- Sc3GeS2 (Immm, #71): r2SCAN+rVV10 ωp,mid/ωp,max (principal values) 0.92, flat-surface solar absorptance 57 %, daylight transmittance at a film thickness of 10 nm 37 %, plasmonic quality factor −ε1/ε2 at 633 nm 0.00, reflectance R at λ = 633 nm 38 %, variation of reflectance R with polarisation at 633 nm 3 points
- Ca3Cu2Ge3 (Cmcm): r²SCAN ωp,mid/ωp,max (principal values) 0.68, flat-surface solar absorptance 52 %, daylight transmittance at a film thickness of 10 nm 26 %, plasmonic quality factor −ε1/ε2 at 633 nm 0.00, reflectance R at λ = 633 nm 47 %, variation of reflectance R with polarisation at 633 nm 8 points
- Hf2CuGe4 (hafnium copper germanide) (Cmcm, #63): r²SCAN ωp,mid/ωp,max (principal values) 0.94, flat-surface solar absorptance 41 %, daylight transmittance at a film thickness of 10 nm 19 %, plasmonic quality factor −ε1/ε2 at 633 nm 0.00, reflectance R at λ = 633 nm 58 %, variation of reflectance R with polarisation at 633 nm 1 points
- TiNb3N4 (titanium niobium nitride) (Pm-3m, #221): r²SCAN ωp,mid/ωp,max (principal values) 1, flat-surface solar absorptance 11 %, daylight transmittance at a film thickness of 10 nm 42 %, plasmonic quality factor −ε1/ε2 at 633 nm 3.90, reflectance R at λ = 633 nm 90 %, variation of reflectance R with polarisation at 633 nm 0 points
- Sr-Zn-In compound Sr2ZnIn3 (Cm, #8): r²SCAN ωp,mid/ωp,max (principal values) 0.84, flat-surface solar absorptance 43 %, daylight transmittance at a film thickness of 10 nm 17 %, plasmonic quality factor −ε1/ε2 at 633 nm 0.00, reflectance R at λ = 633 nm 58 %, variation of reflectance R with polarisation at 633 nm 3 points
- HfTi3C4 (hafnium titanium carbide) (Cmmm, #65): r²SCAN ωp,mid/ωp,max (principal values) 0.98, flat-surface solar absorptance 50 %, daylight transmittance at a film thickness of 10 nm 27 %, plasmonic quality factor −ε1/ε2 at 633 nm 0.00, reflectance R at λ = 633 nm 47 %, variation of reflectance R with polarisation at 633 nm 0 points
- Zr3Fe4Si4 (zirconium iron silicide) (Immm, #71): r²SCAN ωp,mid/ωp,max (principal values) 0.81, flat-surface solar absorptance 47 %, daylight transmittance at a film thickness of 10 nm 24 %, plasmonic quality factor −ε1/ε2 at 633 nm 0.00, reflectance R at λ = 633 nm 52 %, variation of reflectance R with polarisation at 633 nm 1 points
- trititanium pentoxide (C2/m, #12), wavelength: 633, thickness: 10: r²SCAN (remark: only rough, in a semimetal) ωp,mid/ωp,max (principal values) 0.37
- Mg-Ni-Zn compound Mg2Ni3Zn (P63/mmc, #194): r²SCAN ωp,mid/ωp,max (principal values) 0.73, flat-surface solar absorptance 35 %, daylight transmittance at a film thickness of 10 nm 31.7 %, plasmonic quality factor −ε1/ε2 at 555 nm 0.71, reflectance R at λ = 555 nm 62 %, variation of reflectance R with polarisation at 555 nm 12 points
- Zr4AlC3 (zirconium aluminum carbide) (P63/mmc, #194): r²SCAN ωp,mid/ωp,max (principal values) 1, flat-surface solar absorptance 50 %, daylight transmittance at a film thickness of 10 nm 28 %, plasmonic quality factor −ε1/ε2 at 633 nm 0.00, reflectance R at λ = 633 nm 50 %, variation of reflectance R with polarisation at 633 nm 4 points
- Sr9Bi3N2 (P4/mmm): r2SCAN+rVV10 ωp,mid/ωp,max (principal values) 1, flat-surface solar absorptance 69 %, daylight transmittance at a film thickness of 200 nm 1 %, plasmonic quality factor −ε1/ε2 at 555 nm 0.00, reflectance R at λ = 555 nm 33 %, variation of reflectance R with polarisation at 555 nm 1 points
- PbHgSe (lead mercury selenide) (Cmme, #67): r2SCAN+rVV10 ωp,mid/ωp,max (principal values) 0.93, flat-surface solar absorptance 54 %, daylight transmittance at a film thickness of 10 nm 20 %, plasmonic quality factor −ε1/ε2 at 633 nm 0.00, reflectance R at λ = 633 nm 46 %, variation of reflectance R with polarisation at 633 nm 11 points